DFT results

Task: estimate the r2SCAN0 result for strontium stannate (Imma).
Answer: calculated widest DOS gap near the Fermi level E_F 4.967 eV and calculated occupied-unoccupied gap 4.967 eV
Experiment gives SrSnO3 (orthorhombic, Pnma) an optical gap of 3.88 eV (powder, UV-Vis reflectance).

Q: What does LDA give for a (100)-oriented surface of InAlS₂ (I4/mcm) (11.7 Å thick)?
A: The surface energy γ is 0.34 J/m².

Task: estimate the GGA-PBEsol result for a neutral Sn-site vacancy in SnSi₃Ge₄ (Fmm2) (32-atom supercell, referenced to the pure elements).
Answer: E_form 2.53 eV

Q: What does BLYP+U give for a (010)-oriented surface of chromium diarsenide (Cmc2₁) (17.0 Å thick) (remark: doubtful: it includes the strain energy of another functional's geometry)?
A: The surface energy γ is 0.20 J/m².

Task: estimate the GGA-PBEsol result for HfTiMnRu (F-43m).
Answer: magnetic moment per atom 0.07 μB/atom

Task: estimate the MS-PBEl result for a neutral Ga-site vacancy (site 1 of 2) in Ga₄GeSiO₁₀ (P-1) (supercell size: 32 atoms) (remark: doubtful: the cell, or its vacuum, may be too small for this result).
Answer: calculated widest DOS gap near the Fermi level E_F 1.755 eV and calculated occupied-unoccupied gap 0.488 eV

Task: estimate the GGA-PBEsol result for a neutral Ag interstitial in Ag₂CuAl₉ (P-3) (supercell size: 36 atoms).
Answer: DOS within ~0.4 eV of E_F 0.347 states/eV per atom

Task: estimate the HSE result for a (11-20)-oriented surface of Zr₄Sb₂AsP (P-3m1) (9.6 Å thick).
Answer: DOS within ~0.2 eV of E_F 0.344 states/eV per atom

Q: What does SevenNet-l3i5 (machine-learned potential) give for ThPt2Si2 (Fmmm)?
A: The Hill shear modulus is 43.43 GPa, the VRH Young's modulus is 119.1 GPa, the elastic constant C11 is 197.3 GPa, the elastic constant C12 is 98.37 GPa, the elastic constant C13 is 150.5 GPa and the elastic constant C33 is 248.3 GPa.

Q: What does WC give for a Ba atom occupying a Ca lattice site in SrCaAuN (P2₁/m) (substitution level 1/8) (remark: doubtful: it includes the strain energy of another functional's geometry)?
A: The ΔE_sub is 1.16 eV.

Task: estimate the rev-vdW-DF2 result for a neutral interstitial B atom in Ca₃AuIn₃Ge₂ (P31m) (supercell size: 27 atoms).
Answer: DOS within ~0.4 eV of E_F 0.332 states/eV per atom

Task: estimate the GGA-PBEsol result for Nb₅Ru₆Pd (Immm).
Answer: K_0 253 GPa